First-principles data

We ran ωB97M-V//ωB97X-D3(BJ) on gaseous WCl4Br (name: bromotetrachlorotungsten) (remark: not checked against measurements) and found that its adiabatic ionization energy is 8.75 eV, its vertical electron affinity is 3.31 eV, its adiabatic electron affinity is 3.63 eV and its anion vertical detachment energy is 3.84 eV.
We ran r²SCAN ΔSCF on r²SCAN+rVV10 geometries on a C atom (bonded to 3 H and Si; C-Si 1.85 Å) of intact adsorbed SiMe3(NHSiMe3) on dehydrated amorphous SiO$_{2}$ surface exposing strained silicon atoms and bearing 1.4 free OH groups per square nanometer (coverage 0.69 per nm²) (remark: not checked against measurements; one small patch, and a learned potential made the glass; the surface is metastable, as it has a lower form) and found that its core-level C 1s binding-energy shift (relative to C bonded to 3 H and Si in gaseous SiMe3(NHSiMe3)) is 0.22 eV, its initial-state part of the C 1s shift (relative to C bonded to 3 H and Si in gaseous SiMe3(NHSiMe3)) is 0.94 eV and its final-state (screening) part of the C 1s shift (relative to C bonded to 3 H and Si in gaseous SiMe3(NHSiMe3)) is -0.72 eV.
When the reaction OH* + aniline → NHPh* + H2O on silicon (100)-(2×1) surface in which every dimer carries one OH group and one hydrogen atom (OH always on the same side of the row) (1.18 nm² cell) is calculated with optB88-vdW//r²SCAN+rVV10 (remark: r2SCAN+rVV10 missed its lab check on barriers), the activation barrier (from the adsorbed state) is 1.50 eV and the transition-state energy (relative to the separated reactants) is 0.63 eV.
We ran r²SCAN on an O atom (bonded to 1 In, 1 Ga and 1 Zn at 1.85 to 1.99 Å) in amorphous In-Ga-Zn oxide (In:Ga:Zn = 1:1:4) (defect-free, quenched sample 3) (remark: such values missed their lab check; a learned potential made the glass) and found that its quadrupole coupling C_Q of ¹⁷O is 5.32 MHz and its field-gradient asymmetry η is 0.70.